[r²SCAN] Ni15ZnSn4 (P4/mmm): net spin magnetisation including spin-orbit coupling = 2.41 μB per formula unit
[r²SCAN] YPa2S3 (I4/mmm): net spin magnetisation including spin-orbit coupling = 0.00 μB per formula unit
[r²SCAN] LiBa3Pu2O9 (Cm): net spin magnetisation including spin-orbit coupling = 0.97 μB per formula unit
[r²SCAN] Sc2Sb (I4/mmm): net spin magnetisation including spin-orbit coupling = 1.41 μB per formula unit
[r2SCAN+rVV10] Ba8Pd3Au (R-3m): net spin magnetisation including spin-orbit coupling = 0.60 μB per formula unit
[r2SCAN+U] CaAcMo2O8 (I-4): net spin magnetisation including spin-orbit coupling = 1.00 μB per formula unit
[r²SCAN] Ac5Zr2O12 (C2/m): net spin magnetisation including spin-orbit coupling = 0.86 μB per formula unit
[r²SCAN] Sc6MgSn (P4/mmm): net spin magnetisation including spin-orbit coupling = 4.27 μB per formula unit